At the HSE06 on r2SCAN geometries level, an O atom (bonded to 1 Ga and 3 Zn; 3.75 Å from the defect) at an O vacancy (charge +2; the missing O was bonded to 1 In, 1 Ga and 2 Zn; nearest metals Zn at 2.1 Å, In at 2.2 Å, Zn at 2.3 Å, Ga at 2.6 Å and Ga at 3.6 Å) in amorphous InGaZnO₄ cooled from the melt at 3 K/ps (remark: such values missed their lab check; a learned potential made the glass; includes a lasting rearrangement of the glass) shows an electric quadrupole coupling constant C_Q of the O-17 nucleus of 2.15 MHz. At the HSE06 on r2SCAN geometries level, an O atom (bonded to 3 In; to 4 In without the defect; 3.98 Å from the defect) at an O vacancy holding two H (charge 0; as two H on metals; the missing O was bonded to 1 In, 1 Ga and 2 Zn; nearest metals Zn at 1.9 Å, Ga at 1.9 Å, Zn at 2.2 Å, In at 2.8 Å and Ga at 3.4 Å) in a-InGaZnO (In:Ga:Zn = 3:1:2) (remark: such values missed their lab check; a learned potential made the glass; the sign means little, as η is near 1) shows an electric quadrupole coupling constant C_Q of the O-17 nucleus of 3.13 MHz. According to LAK on r2SCAN geometries, an O atom (bonded to 2 Ga and 1 Zn; 2.85 Å from the defect) at an O vacancy holding one H (charge -1; as H on metal; the missing O was bonded to 3 Ga; nearest metals Ga at 1.6 Å, Ga at 1.8 Å, Ga at 2.1 Å, Ga at 3.4 Å and Ga at 3.6 Å) in a-InGaZnO (In:Ga:Zn = 1:3:2) (remark: such values missed their lab check; a learned potential made the glass; metals trap two of the electrons, and in HSE06 such forms are almost never as stable as charge +1) has an electric quadrupole coupling constant C_Q of the O-17 nucleus of 4.28 MHz.